Simulation summary

## VNbS4 (Cmmm), (010) surface, 4.1 Å film
PET-OMat-S (machine-learned potential) results
surface energy σ: 0.42 J/m²